Calculated properties

Cu1 K1 S2 Se1 Th1 [No. 63], elements: metals / hybrid DFT (HSE06) (remark: another defect is cheaper) / minimum anti-site pair energy 2.66 eV
Al1 As1 Ge1 O6 [No. 31] / r2SCAN+rVV10 / atomic volume 9.1 A^3/atom
Ca3 O9 Sc4 [No. 12] / a learned potential, on a structure that the potential relaxed and DFT didn't / V_MLIP (MLIP-relaxed geometry, not DFT-relaxed) 12.06 A^3/atom / MLIP formation energy (MLIP-relaxed structure, no DFT relaxation) -3.701 eV per atom / ML-potential decomposition energy (negative if stable, structure relaxed by the potential and not by DFT) 35 meV/atom
Ga1 N3 Zn3 [No. 160] / DFT (r2SCAN) / mass density 6.30 g/cm3 / ΔE vs. competing phases 47 meV/atom / cohesive energy per atom 3.25 eV per atom / DOS at EF 0.00 per eV per atom
Ba6 Cu1 Sb2 [No. 189] / DFT (r2SCAN) / largest atom-resolved magnetic moment 0.15 μ_B / saturation magnetic polarisation Js 0.00 T / magnitude of the spin polarisation of the Fermi-level density of states 0.00 %
Al1 P1 [No. 129] / r2SCAN+rVV10 / compression modulus 33 GPa [lab value: Al1 P1 (F-43m): bulk modulus 95 GPa]
Al1 Ca2 Li1 Mg2 N4 [No. 12] / DFT (r2SCAN) / magnetic moment 0.00 μB per atom
Fe1 Ga1 O3 [No. 148], (11-23) slab / DFT (r2SCAN) / E_surf 1.30 J m-2